Calculated properties

Task: estimate the DFT (r2SCAN) result for Ge₃Si₈C (space group Cm) (-3% axial strain in the [100] direction).
Answer: volume 19.5 Å³/atom

Q: What does DFT (r2SCAN) give for BTiN₂Cl (space group I4̄m2)?
A: The volume is 12.0 Å³/atom.